surface reaction Si3H8(ads) → SiH3SiHSiH3(ads) + H(ads) on C49-TiSi2(021) with Si termination (lattice parameters a < c < b) by r2SCAN+rVV10//rev-vdW-DF2 (remark: not checked against measurements; an adsorbate has partly split) => reaction energy (each species adsorbed separately) -0.85 eV
OH-terminated amorphous HfO2 (6.7 OH nm⁻²), reaction O-H* + SiH3Me → O-SiH2Me* + H2 (SiH3Me = methylsilane), surface cell area 1.19 nm² by r2SCAN+rVV10 (remark: not checked against measurements; one patch of a glass that a learned potential made; other bonds change too) => reaction energy (from the separated reactants to the adsorbed products) -0.82 eV, reaction energy (from the separated reactants to the separated products) -0.74 eV, desorption energy of the gaseous product 0.08 eV
scission of surface-bound CH3C into surface-bound CH3 and a carbon adatom on the Co/Si termination of CoSi(100) by RPBE//rev-vdW-DF2 (remark: not checked against measurements; the surface itself rearranges) => reaction energy (each species adsorbed separately) 1.08 eV
the reaction CH3NH2* → CH3* + NH2* on Co(0001) by RPBE//rev-vdW-DF2 (remark: not checked against measurements) => reaction energy (each species adsorbed separately) 0.15 eV